Calculated properties

gaseous RuFCl2, name: dichlorofluororuthenium
functional: G0W0@ωB97X-D3(BJ)//ωB97X-D3(BJ)
remark: not checked against measurements
EB of occupied level 13 (numbered from the HOMO, degenerate levels grouped): 13.7 eV
EB of occupied level 14 (numbered from the HOMO, degenerate levels grouped): 13.9 eV
EB of occupied level 15 (numbered from the HOMO, degenerate levels grouped): 13.9 eV
EB of occupied level 16 (numbered from the HOMO, degenerate levels grouped): 14.5 eV
EB of occupied level 17 (numbered from the HOMO, degenerate levels grouped): 14.7 eV
EB of occupied level 18 (numbered from the HOMO, degenerate levels grouped): 15.0 eV

decomposition of adsorbed CH3CO to adsorbed CH3 and adsorbed CO on the Rh(100) surface
functional: r2SCAN+rVV10//rev-vdW-DF2
remark: not checked against measurements
reaction energy at infinite separation of the adsorbed species: -0.20 eV

reaction Ir(cod)(Cp)* + O* → Ir(cod)* + cyclo[CH(O)CHCHCHCH]* on Ir(211) precovered with 7.7 O per nm², 1.82 nm² cell, cod: 1,5-cyclooctadiene
functional: harmonic transition-state theory on optB88-vdW//rev-vdW-DF2
remark: the same calculation in rev-vdW-DF2 missed its lab check on clean surfaces' barriers; the path may rise further; the barrier may be too low, as DFT didn't follow the whole path; only an estimate, as no saddle converged; may be too fast, as any rise to the separated fragments isn't counted
log10(kf/s⁻¹) at 200 °C, per site at unit coverages: -1.5
log10(kf/s⁻¹) at 300 °C, per site at unit coverages: 1.0
log10(kf/s⁻¹) at 400 °C, per site at unit coverages: 2.8

amorphous In-Zn oxide (In:Zn = 5:1), O atom (bonded to 4 In at 2.08 to 2.61 Å), defect-free, quenched sample 4
functional: HSE06 on r2SCAN geometries
remark: such values missed their lab check; a learned potential made the glass
electric quadrupole coupling constant C_Q of the O-17 nucleus: 3.79 MHz

gaseous AlFCl, name: chlorofluoroaluminium
functional: binary-encounter-Bethe (BEB) theory on Hartree-Fock orbitals with an ωB97M-V threshold
remark: this method missed its lab check
maximum total electron-impact ionization cross section: 6.66 Å²

a C dangling bond (backed by three Si) near the interface of SiO2 on the polar faces of 4H-SiC (model 3), 0.7 Å into the 4H-SiC from interface 2, the C face, (000-1), of 4H-SiC against SiO2, total charge +1, reaction: C-H → bare C + H in a nearby bond
functional: HSE06 + transition-state theory with a kT/h prefactor
remark: one path at one site in one model; the bonds that change differ from those named; the products have a lower arrangement; this method missed its lab check
log10 of the ZPE-corrected reverse rate constant in s⁻¹ at 125 °C: 4.7
log10 of the ZPE-corrected reverse rate constant in s⁻¹ at 400 °C: 8.3

Ge (P6_3/mmc), hexagonal-diamond structure, in tension along [0001], other stresses relaxed
functional: RPBE
true stress σ at a tensile strain of 1%: 1.28 GPa
true stress σ at a tensile strain of 2.5%: 3.06 GPa
true stress σ at a tensile strain of 5%: 5.65 GPa
true stress σ at a tensile strain of 7.5%: 7.79 GPa
true stress σ at a tensile strain of 10%: 9.44 GPa
true stress σ at a tensile strain of 12.5%: 10.5 GPa

gallium zinc oxide (amorphous, 1 Ga per 2 Zn), Zn atom (bonded to 4 O; 2.80 Å from the defect) at interstitial H (charge -1; as a hydroxyl; nearest metals Ga at 2.4 Å, Ga at 2.5 Å, Zn at 2.8 Å, Ga at 2.8 Å and Zn at 3.3 Å)
functional: HSE06 on r2SCAN geometries
remark: such values missed their lab check; a learned potential made the glass; it may ionize in a larger cell; metals trap two of the electrons, and in HSE06 such forms are almost never as stable as charge +1; includes a lasting rearrangement of the glass
zinc-67 quadrupolar coupling C_Q: -22.8 MHz

a Ge dangling bond (backed by three Ge) near the interface of SiO2 on Ge(001), 1.1 Å into the Ge from interface 2, total charge 0, reaction: Ge• + H2O → Ge-OH + H
functional: r2SCAN
remark: one path at one site in one model; the released atom ends up bonded, not free; a higher saddle may be missing; only H's modes are counted, with one too many at the saddle; not checked against measurements
forward-barrier shift from zero-point motion with hydrogen: -0.147 eV
ZPE correction to the forward barrier (D): -0.104 eV
ZPE correction to the reverse activation energy (H): -0.034 eV
ΔZPE of the reverse barrier with deuterium: -0.024 eV
reaction ZPE change, products minus reactants, with ¹H: -0.113 eV
change in reaction energy due to zero-point energy, deuterated: -0.080 eV

cubic BAs (F-43m), Ti interstitial (Ti_i), defect conc. 1E20/cm3, q = +1, 3 unpaired e⁻, excl. free-carrier scattering
functional: HSE06 (partly with r2SCAN force constants) + T-matrix and Boltzmann transport
remark: the same calculation in r2SCAN missed its lab check on dopants that give free carriers; leaves out scattering by the defect's spin or reorientation
lattice thermal conductivity (LTC) at T = 200 K: 205 W/mK
lattice thermal conductivity (LTC) at T = 400 K: 111 W/mK
lattice thermal conductivity (LTC) at T = 600 K: 85.2 W/mK

monoclinic HfO2, Si incorporated on the Hf sublattice (Si_Hf), defect charge of -2
functional: r2SCAN + T-matrix
remark: not checked against measurements; the defect's scattering is probably a little low; a charged defect's resonance can depend on the cell's size; the host's anharmonic force constants fit less well than usual
f_res,min from the phonon scattering phase shifts, sharp or broad resonance: 4.4 THz

Ni(cyclo[CCHCHCHCH])(NO) adsorbate on the Al-terminated Ni2Al3(10-11) slab
functional: rev-vdW-DF2
remark: some starts fell apart, so it may be short-lived
r(Ni–N) within the adsorbate: 1.93 angstrom
r(N–O) within the adsorbate: 1.54 angstrom

substitutional titanium on the hafnium site in a monoclinic HfO2(010) capacitor with two Mo(110) electrodes and 5.6 extra oxygen atoms per square nanometer, in the m-HfO2 dielectric, 10.5 Å from the terminating plane of the electrode at interface 2, first shell of 7 O, density per area 9.4×10¹³ cm⁻²
functional: r2SCAN
remark: one site in one model
nearest-neighbor distance of the Ti atom, to O: 1.940 angstrom

Si(100)-(2×1), with one OH and one H on each dimer, and every OH on the same side of the row, O atom (in a molecule with no bond to the surface; bonded to H and C; donating an H bond to O) of intact adsorbed CF3COOH, coverage 0.85 per nm²
functional: r2SCAN on r2SCAN+rVV10 geometries
remark: the surface is metastable, as it has a lower form; at best metastable, as a reacted form is lower; less sure, as electrons probably drifted into a level that the hole pulls down
Bader charge on core-ionised O, counting the hole's positive charge: -0.72 e
Bader electrons gained by the adsorbate upon core-hole creation (overestimates the charge transfer): 0.18

the gas-phase protolysis TaH3Cp2 + PH3 → TaH2(PH2)Cp2 + H2
functional: ωB97X-D3(BJ)
entropy of reaction at 298 K and 1 bar: -35.5 J/(mol K)
zero-point energy correction to the reaction enthalpy: -5.2 kJ mol⁻¹

γ-InSe (R3m) with Zn on 6.25% of the In sites (1.1×10²¹ cm⁻³), bulk layered crystal, periodic array of neutral dopants, site beside 3 Se and 1 In (in its layer's lower half, along z), at the undoped r2SCAN+rVV10 lattice, site symmetry 3m, no spin-orbit coupling
functional: r2SCAN on r2SCAN+rVV10 geometries
remark: the same calculation in HSE06 missed its lab check; another form is close in energy, and other methods may prefer it
calculated band gap change of the undoped host at the same hole concentration in a jellium background: 0.034 eV
shift of the absorption edge to higher energy in the dopant-free host with the same number of holes in jellium: 0.919 eV
optical effective mass m*_opt of the dopant-free host with as many holes and a uniform neutralizing background: 0.675 m_e
bare plasma frequency ωp of the pristine host at equal hole density in a uniform neutralising background: 1.47 eV

amorphous InGaZnO4 with 6.9 OH per nm², band of the symmetric C-H stretch of CH3 bonded to Ga (2 modes per cell) at the reacting site before the step O-GaMe2* + H2O → O-GaMe(OH)* + CH4 (earlier: GaMe3 binds at O-H and loses Me as CH4), 1.2 nm² cell
functional: rev-vdW-DF2
remark: one small patch, and a learned potential made the glass
average length of the stretching bonds: 1.101 angstrom

metathesis reaction CrO2Cl2 + SiH2I2 → CrO2ClI + SiH2ClI in the gas phase
functional: CCSD(T)//ωB97X-D3(BJ)
remark: not checked against measurements
enthalpy change of the reaction at 298 K: -25.9 kJ mol⁻¹

V_O + 2 H near the a-ZrO2/a-Al2O3 interface, 0.1 Å into the a-Al2O3 from interface 1
functional: HSE06
remark: one site in one model; the defect moves or rebonds away from this site; a lower structure may be missing; the passivant doesn't stay bonded at the defect; its depth differs with its charge; not checked against measurements
E_bind(2 H) referenced to free atoms, positive for binding, at EF = EV of a-ZrO2: 10.08 eV
total binding energy with respect to 2 isolated H atoms (positive = stable), Fermi level at the middle of the a-ZrO2 band gap: 5.01 eV

indium gallium oxide (amorphous, 1 In per 2 Ga), Ga atom (bonded to 5 O; 3.87 Å from the defect) at an O vacancy with one H 2.3 Å away (charge -1; as H on metal; the missing O was bonded to 1 In and 3 Ga; the metals nearest to the vacant site are Ga at 1.6 Å, Ga at 1.7 Å, Ga at 2.3 Å, In at 2.7 Å and Ga at 3.3 Å)
functional: LAK on r2SCAN geometries
remark: such values missed their lab check; a learned potential made the glass; metals trap two of the electrons, and in HSE06 such forms are almost never as stable as charge +1
⁷¹Ga quadrupolar coupling constant C_Q: 12.4 MHz

the gas-phase ligand exchange MoCp2Cl2 + Si2H6 → MoHCp2Cl + SiH3SiH2Cl
functional: PBE0-D3(BJ)//ωB97X-D3(BJ)
remark: not checked against measurements
enthalpy change of the reaction at 298 K: -43.0 kJ mol⁻¹

single Hf atom on free-standing ML h-BN with an N-rich 5-7 tilt grain boundary (N-N bonds, misorientation 21.8°), as adsorbed, bottom-side approach
functional: r2SCAN+rVV10
remark: this method missed its lab check
out-of-plane position relative to the sheet center plane: -1.97 angstrom

h-BN (P63/mmc), Be on B's site next to Si on B's site, at the measured lattice, charge -1, spin 1/2, about C1 symmetry, nucleus: N with 3 B at 1.44 to 1.45 Å, 3.78 Å from the atom with the most spin
functional: HSE06
remark: this charge is never the stable one
p-projected spin magnetization within the atom's PAW sphere: 0.004 electrons

H2O2 on fluorinated bixbyite Y2O3(111) (3.1 bridging F/nm²), molecular adsorbate, areal density 0.52 nm⁻²
functional: rev-vdW-DF2//r2SCAN+rVV10
remark: not checked against measurements; at best metastable, as a reacted form is lower in r2SCAN+rVV10
adsorption energy (negative if bound): -1.24 eV

O interstitial near the m-ZrO2(001)/a-SiO2 interface, 4.1 Å inside a-SiO2 from interface 1, Si coordination number 2 (q = 0) and 2 (q = -2)
functional: HSE06
remark: one site in one model; the defect moves or rebonds away from this site
net spin magnetic moment in charge state 0: 0.00 Bohr magnetons
d_min of the O atom (bond to Si, q = 0): 1.611 angstrom
IAO charge of the O atom, charge state 0: -0.93 e

hydroxylated β-Ga2O3(010), with 5.8 terminal OH and 5.8 bridging OH per nm², C atom (in C8H26HfN4; bonded to 3 H and N; one of 8 alike) of reacted Hf(NMe2)4 (turned into C8H26HfN4 (with H2 from the slab, on O)), coverage 0.73 per nm²
functional: r2SCAN ΔSCF on r2SCAN+rVV10 geometries
remark: its lab check passed, but had no case like this; other products may be lower
C 1s binding energy (referenced to the vacuum level of the adsorbate-free surface, calibrated to one measured line): 290.82 eV

wurtzite GaN, complex formed by S incorporated on the N sublattice and Li incorporated on the Ga sublattice (S_N–Li_Ga), charge 0, spin 1/2, about Cs symmetry, nucleus: N with 4 Ga at 1.94 to 1.96 Å, 3.0 Å from the atom with the most spin, mean of 2 alike
functional: r2SCAN on HSE06 geometries
remark: in a test radical the isotropic part was over 25% off the all-electron value
¹⁴N Fermi contact hyperfine constant: 4.29 MHz
nitrogen-14 anisotropic hyperfine parameter (A∥ − a)/2: 2.73 MHz

surface Co(CO)3(NO) splitting into Co(CO)3 and NO, all adsorbed, on Al/Co-terminated CoAl(110) precovered with 4.4 CH3 per nm², cell cross-section 0.91 nm^2
functional: r2SCAN+rVV10//rev-vdW-DF2
remark: the same calculation in rev-vdW-DF2 missed its lab check on clean surfaces' barriers; the barrier may be too high, as the path starts above the reactants' lowest state; the saddle has no imaginary mode on a rigid slab; the energy of spin polarization is rev-vdW-DF2's; the layer rearranges into a higher form than its reference, and a lower one may exist; the slab's lower magnetic state isn't used
saddle-point energy with respect to the gaseous reactant: -1.96 eV

Ge_Ti in a-TiB2, averaged over sites
functional: PBEsol on r2SCAN geometries
remark: not checked against measurements; a learned potential made the glass
substitution energy relative to bulk Ge and bulk Ti: 3.46 eV

a single Re adatom on bare θ-TaN(0001), ending in Ta
functional: rev-vdW-DF2
d_min(adatom–Ta) at the lowest-energy adsorption site: 2.51 angstrom
perpendicular height over the clean surface's highest atom, in the most favorable site: 1.87 angstrom
Bader charge at the lowest-energy site: -0.77 e
adatom local spin magnetic moment, magnitude, by Hirshfeld analysis at the energetically most favourable site: 0.00 Bohr magnetons

cubic SrTiO3 (Pm-3m), Re on Sr's site, with the pure elements as reservoirs
functional: rev-vdW-DF2 with HSE06 band edges
remark: not checked against measurements
midgap formation energy: 4.31 eV
most stable charge state with the Fermi level at midgap: 4 e

bare Cu(111) surface, O atom (bonded to 3 Cu of the surface) of the adsorbed product of the step OH* → O* + H* (earlier: OH is adsorbed alone), adsorbed at a surface density of 1.14 × 10¹⁴ per cm²
functional: PBEsol ΔSCF on r2SCAN+rVV10 geometries
remark: not checked against measurements; the product may have lower forms
O 1s BE shift from O with 2 bonded H neighbors in H2O vapor (WF of the adsorbate-free surface added): -5.97 eV